DFT results

Within rev-vdW-DF2, the band of the antisymmetric Si-O stretch of O bonded to Mo and Si (one mode per cell) at the reacting site after the step O-H* + (O)2MoCl3* → (O)3MoCl2* + HCl (earlier: MoCl5 binds at O-H and loses Cl as HCl, then the grafted group loses Cl as HCl to another O-H) on SiO2 (amorphous, surface OH: 4.1 nm⁻²) (lateral cell size 1.5 nm²) (remark: not checked against measurements; one small patch, and a learned potential made the glass; the product may have lower forms) is found to have an infrared intensity (per cell, field normal to the surface) of 1.4 km/mol.

Within r2SCAN+rVV10, the band of the wag of SbH2 bonded to Si (one mode per cell) at the reacting site after the step SbH3(g) → SbH2* + H* (at the two atoms of one dimer (bare Si and bare Si)) on Si(001)-2×1 surface without adsorbates (lateral cell size 2.4 nm²) (remark: not checked against measurements; the product may have lower forms) is found to have an infrared intensity (per cell, field normal to the surface) of 9.8 km/mol.

Within PBEsol, the band of the symmetric stretch of H bonded to two B (one mode per cell) at the reacting site after the step N-H* + B2H6 → N-B2H5* + H2 on NH2/NH-terminated β-Si3N4(0001) (6.0 NH2 nm⁻², 6.0 NH nm⁻²) (lateral cell size 1.5 nm²) (remark: not checked against measurements; the product may have lower forms; rough, from few k-points) is found to have an infrared intensity (per cell, summed over both in-plane directions) of 3.8 km/mol.

Within r2SCAN+rVV10, the band of the O-H stretch of hydrogen-bonded OH bonded to Ga and In (one mode per cell) at the reacting site after the step O-H* + O-AlCl2* → (O)2AlCl* + HCl (earlier: AlCl3 monomer binds at O-H and loses Cl as HCl) on amorphous InGaZnO4 with 6.9 OH per nm² (1.2 nm² cell) (remark: not checked against measurements; one small patch, and a learned potential made the glass; other bonds also changed, which the equation doesn't show; the product may have lower forms) is found to have an infrared intensity (per cell, field normal to the surface) of 39 km/mol.

The band of the bend of OH bonded to two Hf (the 2nd highest in wavenumber of 3 such; 4 modes per cell) on hydroxylated monoclinic HfO2(001) (bridging OH density 7.6 nm⁻²) (lateral cell size 1.1 nm²) was studied in r2SCAN+rVV10 (remark: not checked against measurements), where its infrared intensity (per cell, field normal to the surface) equals 90 km/mol.